compound & space group & functional & result & lab value \\
\hline
Ge2 Te3 & P-31m, trigonal & DFT-r2SCAN & bulk modulus 23 GPa & - \\
Co1 K2 O2 & P2$_{1}$/c, monoclinic & DFT-HSE06 & calculated least direct gap 3.65 eV & - \\
Fe2O3 & Ia-3 & DFT-HSE06 & calculated band gap 3.08 eV & band gap 1.9 eV (β) \\
Be1 Mg1 Se2 & I-42d, tetragonal & diffusion Monte Carlo on cohesion (with LDA's fixed nodes) & cohesive energy by diffusion Monte Carlo 3.75 eV per atom & - \\
Co2 P1 & P-6, hexagonal & DFT-r2SCAN & largest atomic moment 1.22 μB; magnetisation 0.00 T; size of the spin polarisation at Fermi level 0.00 % & - \\
Ga4 Nb1 O8 & C2/m, monoclinic & DFT-r2SCAN & largest atomic moment 0.26 μB; magnetisation 0.00 T; lead of parallel spins over the best other order -22 meV per magnetic atom & - \\
anti-Ruddlesden-Popper Sr$_{4}$P$_{2}$O & I4/mmm, tetragonal & r2SCAN+rVV10 & volume 26.1 Å³ per atom & - \\
Ag1 As2 In3 Se2 & P-4m2, tetragonal & DFT-HSE06 & calculated least direct gap 0.49 eV & - \\